Simulation summary

At the RPA@r2SCAN level, MoO2 (Pa-3) shows a ΔH$_f$ of -1.7 eV/atom. In experiments on MoO2 (P21/c), the formation enthalpy is -588.9 kJ/mol (298 K).
At the PET-OMAD-S (machine-learned potential) level, Zr$_4$Au (#12) shows a ΔH$_f$ of -0.2 eV/atom.
At the GGA-PBEsol level, Nb$_8$Ru$_3$Zn (#123) shows a ΔH$_f$ of -0.1 eV/atom.
At the r²SCAN level, InGa4P2Bi3 (Imm2) shows a ΔH$_f$ of -0.1 eV/atom.
At the DFT-LDA level, IrSF (#156) shows a ΔH$_f$ of -1.0 eV/atom.
According to SCAN+rVV10, AuIn$_3$Sb$_2$Te$_2$ (#115) has a ΔH$_f$ of -0.2 eV/atom.
According to rSCAN, beta-Fe$_2$PO$_5$ (remark: not the ground state) has a ΔH$_f$ of -2.0 eV/atom.
According to r²SCAN, Ir$_5$Ga$_3$ (#65) has a ΔH$_f$ of -0.3 eV/atom.
At the PBEsol+D3 level, In5P2Bi2Sb (C2) (remark: doubtful: it includes the strain energy of another functional's geometry) shows a ΔH$_f$ of -0.1 eV/atom.
According to r2SCAN+D3(BJ)-ATM, ScTa2In4 (I4/mmm) has a ΔH$_f$ of -0.1 eV/atom.
According to r²SCAN, TiMoCo$_3$Ga$_3$ (#115) has a ΔH$_f$ of -0.1 eV/atom.
According to AM05, ScV2Ga4 (I4/mmm) (remark: doubtful: it includes the strain energy of another functional's geometry) has a ΔH$_f$ of -0.5 eV/atom.
According to DFT-LDA, TaCoNiGa (#216) has a ΔH$_f$ of -0.4 eV/atom.
According to r²SCAN, InAl2B2BiSb4 (Imm2) has a ΔH$_f$ of 0.2 eV/atom.
According to MACE-MPA-0 (machine-learned potential), TiFeCo$_4$ (#216) has a ΔH$_f$ of -0.1 eV/atom.
According to HSE, CaCo$_2$As$_2$ (#139) has a ΔH$_f$ of -0.5 eV/atom.
According to PET-OMAD-S (machine-learned potential), TiTa$_2$Mo$_4$ (#12) has a ΔH$_f$ of -0.1 eV/atom.
At the PET-MAD-S 1.6 (machine-learned potential) level, In$_3$TlAl$_2$Sb$_6$ (#25) shows a ΔH$_f$ of -0.2 eV/atom.
At the GGA-PBEsol level, Mg3Sn3Se4Te2 (C2/m) shows a ΔH$_f$ of -0.7 eV/atom.
According to r²SCAN, KCd$_2$Hg$_2$Sb$_3$ (#166) has a ΔH$_f$ of -0.2 eV/atom.
According to SCAN, Sc$_6$AlGaO (#131) (remark: doubtful: it includes the strain energy of another functional's geometry) has a ΔH$_f$ of -1.0 eV/atom.
At the DFT-LDA level, Mo$_3$S$_5$Se (#156) (remark: doubtful: it includes the strain energy of another functional's geometry) shows a ΔH$_f$ of -1.0 eV/atom.
According to SOGGA, NbWCu2Al4 (#21) (C222 order) (remark: doubtful: it includes the strain energy of another functional's geometry) has a ΔH$_f$ of -0.1 eV/atom.
At the GGA-PBEsol level, TaW$_2$C (#65) shows a ΔH$_f$ of -0.1 eV/atom.